DFT results

With transition-state theory on rev-vdW-DF2//r2SCAN+rVV10, we obtain for the reaction O-H* + Ru(chd)(CO)3 → O-Ru(CO)3(chd·H)* (Ru(chd)(CO)3 = tricarbonyl(1,3-cyclohexadiene)ruthenium) at a full inhibitor layer of (dimethylamino)trimethylsilane (bound by SiMe3(NMe2) + H* → SiC3H9* + C2H7N; 2.8 per nm²), less one molecule per cell, on a-SiO₂ (4.1 OH/nm²) (cell footprint 1.45 nm², gas pressure set to 10 Pa) (remark: not checked against measurements; one patch of a glass that a learned potential made; the slab has a lower form; with estimated vibrations) a log10 of the rate constant from the adsorbed state in s⁻¹ at 250 °C of -5.7.